Calculated properties

## ordered Sc0.5In0.25Al0.25N (Cmmm)
LDA results
cell volume per atom: 10.6 Å³ per atom

## H3IO (R3m)
HSE06+D3 results
cell volume per atom: 17.3 Å³ per atom

## CuNbRh2 (P4/mmm), in the ZrRh2Cu lattice
WC results
computed electronic band gap: 0.00 eV

## ordered AlP0.75Sb0.25 (Amm2), under uniaxial strain of -1.2% in the [100] direction
PBEsol results
cell volume per atom: 22.3 Å³ per atom